First-principles data

Task: estimate the PBE+D3(BJ) result for monoclinic Bi$_{2}$InSbS$_{2}$Te$_{4}$ [Pm].
Answer: computed direct band gap 0.550 eV

Task: estimate the WC result for In$_\text{Ge}$ in rhombohedral Zn$_{2}$SnGeO$_{6}$ [R3] (1 in 4) (remark: doubtful).
Answer: total magnetic moment per cell 0.001 Bohr magnetons and maximum site-projected spin moment 0.000 Bohr magnetons

Task: estimate the PBEsol result for a neutral S interstitial in Sn2Pt2S7Se [P3m1] (36-atom cell, from the pure elements) (remark: doubtful: it includes the strain energy of another functional's geometry).
Answer: formation energy E$_{f}$ 1.04 eV

Task: estimate the PBEsol result for V$_\text{N}^{0}$ in trigonal GaAlNAs [P3m1] (36-atom cell, from the pure elements).
Answer: formation energy E$_{f}$ 1.23 eV

Task: estimate the PBE result for Se substituting for P in SrCuP [P63/mmc] (1 in 8).
Answer: ΔE$_{sub}$ -0.13 eV

Task: estimate the PBE result for trigonal MgCd$_{3}$Zn$_{2}$S$_{6}$ [P3m1].
Answer: a-axis length 4.043 Å and cell parameter along the c axis 19.96 Å

Task: estimate the PBEsol result for a neutral Sc vacancy (12-fold site) in Sc6GaTe2 [P-62m] (27-atom cell).
Answer: average DOS within approximately ±0.4 eV of the Fermi level 1.065 states/eV per atom

Task: estimate the rev-vdW-DF2 result for a neutral Ge vacancy in a sheet of GeSb2Se4 (28-atom cell).
Answer: z$_{max}$ − z$_{min}$ of the atomic positions 10.35 Å, mean outward displacement of first-shell atoms from the defect site -0.177 Å and largest host-atom relaxation distance 0.237 Å

Task: estimate the r2SCAN result for the (100) surface of Ga3NSb2 [I-4m2] (3.9 Å film) (remark: doubtful).
Answer: average DOS within approximately ±0.2 eV of the Fermi level 0.118 states/eV per atom

Task: estimate the r2SCAN result for the (010) surface of In2GaAs2Sb [Cm] (6.4 Å film).
Answer: E$_{surf}$ 0.55 J/m²

Task: estimate the PBE result for a (11$\bar{2}$0)-oriented surface of WC-type molybdenum phosphide (8.1 Å film).
Answer: work function φ 4.54 eV

Q: What does PBEsol give for Al$_\text{Ru}$ in tetragonal ruthenium oxide (RuO$_{2}$) [P4$_{2}$/mnm] (1 in 8)?
A: The a-axis length is 4.465 Å, the cell parameter along the c axis is 3.050 Å, the mean dopant-site bond length (CN = 6) is 1.902 Å and the relative change in volume per atom is -1.498 %.

Q: What does revPBE give for a (010)-oriented surface of orthorhombic WMoGe$_{2}$Si$_{2}$ [Amm2] (9.3 Å film)?
A: The computed band gap is 0.00 eV.

Task: estimate the PBEsol result for Mn$_\text{Fe}$ in filled skutterudite LaFe$_{4}$P$_{12}$ (25% Mn).
Answer: average DOS within approximately ±0.4 eV of the Fermi level 0.359 states/eV per atom, DOS spin polarization near E$_{F}$ -56.41 %, total magnetic moment per cell 1.874 Bohr magnetons and maximum site-projected spin moment 1.770 Bohr magnetons

Q: What does PBEsol give for a (001)-oriented surface of orthorhombic Cs$_{3}$HF$_{2}$ [Immm] (12.8 Å film)?
A: The E$_{surf}$ is 0.26 J/m².

Task: estimate the PW91 result for Ga$_\text{Si}$ in rhombohedral ordered CoSi$_{0.25}$Ge$_{0.75}$ [R3] (1 in 4) (remark: doubtful: it includes the strain energy of another functional's geometry).
Answer: ΔE$_{sub}$ 0.38 eV